Calculated properties

thermal ALD of TiSi2 on Si/Ti-terminated C54-TiSi2(131) (axes a < b < c) from Ti(CH3)2Cp2, then SiH2I2, doses: 10 Pa for 2 s then 100 Pa for 10 s, with 5 s purges | a mean-field microkinetic model on RPBE//rev-vdW-DF2 (worse than guessing on published processes) (remark: this model missed its lab check; the model has no sink for the precursor's carbon, so any that stays limits growth; saturation is unsure, as dense layers rebuild the surface; no growth of TiSi2, with solid SiC favoured; that may be false, as this functional puts deposition too far uphill) | net Si loading per cycle at T = 400 °C 0.00 atoms/nm² | net Ti loading per cycle at T = 400 °C 0.00 atoms/nm²
thermal ALD of ZrSi2 on Si-terminated ZrSi2(021) (axes c < a < b) from ZrBr4, then SiH3Cl, doses: 10 Pa for 2 s then 100 Pa for 10 s, with 5 s purges | a mean-field microkinetic model on RPBE//rev-vdW-DF2 (worse than guessing on published processes) (remark: this model missed its lab check; some by-products' volatility is assumed; no growth of ZrSi2; that may be false, as this functional puts deposition too far uphill) | net Si loading per cycle at T = 400 °C 0.00 atoms/nm² | net Zr loading per cycle at T = 400 °C 0.00 atoms/nm²
ABC-type Ti(C6H6)2/SiHCl3/H2 thermal ALD process for TiSi on Si-terminated TiSi(210) (axes b < c < a), doses: 10 Pa for 2 s then 100 Pa for 10 s then 100 Pa for 10 s, with 5 s purges | a mean-field microkinetic model on optB88-vdW//rev-vdW-DF2 (worse than guessing on published processes) (remark: this model missed its lab check; the model has no sink for the precursor's carbon, so any that stays limits growth; some by-products' volatility is assumed; etching, with solid TiC favoured; that may be false, as this functional puts deposition too far uphill; etching may be this functional's error) | net Si loading per cycle at T = 300 °C -0.69 atoms/nm² | net Ti loading per cycle at T = 300 °C -0.69 atoms/nm²
thermal ALD, film: Ti5Si3, starting surface: Ti5Si3(0001), mixed Si/Ti termination, pulse sequence: TiF4, Si2Cl6, H2, doses: 10 Pa for 2 s then 100 Pa for 10 s then 100 Pa for 10 s, with 5 s purges | a mean-field microkinetic model on r²SCAN+rVV10//rev-vdW-DF2 (worse than guessing on published processes) (remark: this model missed its lab check; some by-products' volatility is assumed; no growth of Ti5Si3; that may be false, as this functional puts deposition too far uphill) | net Si loading per cycle at T = 300 °C 0.022 atoms/nm² | net Ti loading per cycle at T = 300 °C 0.012 atoms/nm²